Computed values

With PBEsol on HSE06 geometries, we obtain for Nb at the Si position (Nb_Si) in zinc-blende SiGe (an ordered alloy, charge -1, spin 1, about Td symmetry, nucleus: Ge with 3 Si at 2.38 Å and 1 Nb at 2.53 Å, 2.53 Å from the atom with the most spin, mean of 4 alike) (remark: the isotropic part lacks core polarization) a ⁷³Ge isotropic HF parameter a of 11.7 MHz and a ⁷³Ge dipolar hyperfine constant T (A∥ = a_iso + 2T) of 0.35 MHz.
Calculations on Zn on Ge's site in rutile GeO2 [P42/mnm] (charge -1, spin 1/2, about D2h symmetry, nucleus: Ge with 6 O at 1.84 to 1.93 Å, 2.87 Å from the atom with the most spin, mean of 2 alike) with HSE06 (remark: the isotropic part lacks core polarization) yield a ⁷³Ge isotropic HF parameter a of 12.6 MHz and a ⁷³Ge dipolar hyperfine constant T (A∥ = a_iso + 2T) of -0.13 MHz.
With HSE06, we obtain for the P–vacancy complex (P_Ge–v_Ge) in diamond-cubic Ge [Fd-3m, #227] (at the measured lattice, charge -2, spin 1/2, about Cs symmetry, nucleus: Ge with 4 Ge at 2.45 to 2.46 Å, 4.32 Å from the atom with the most spin, mean of 2 alike) (remark: probably depends on the cell's size; sensitive to the k-mesh; the isotropic part lacks core polarization) a ⁷³Ge isotropic HF parameter a of -4.35 MHz and a ⁷³Ge dipolar hyperfine constant T (A∥ = a_iso + 2T) of -1.02 MHz.
With PBEsol on HSE06 geometries, we obtain for the Ge–La complex (Ge_Al–La_Al) in alpha-Al2O3 (charge +2, spin 1/2, about C1 symmetry, nucleus: Ge with 6 O at 1.87 to 1.94 Å, part of the defect, 5.34 Å from the atom with the most spin) (remark: the isotropic part lacks core polarization) a ⁷³Ge isotropic HF parameter a of 0.45 MHz and a ⁷³Ge dipolar hyperfine constant T (A∥ = a_iso + 2T) of -0.02 MHz.
Calculations on Ge on La's site next to Y on La's site in hexagonal La2O3 [P-3m1] (charge 0, spin 1/2, about Cs symmetry, nucleus: Ge with 4 O at 1.88 to 1.93 Å, part of the defect and with the most spin) with r²SCAN on HSE06 geometries (remark: this charge is never the stable one; the isotropic part lacks core polarization) yield a ⁷³Ge isotropic HF parameter a of -686 MHz and a ⁷³Ge dipolar hyperfine constant T (A∥ = a_iso + 2T) of -12.4 MHz.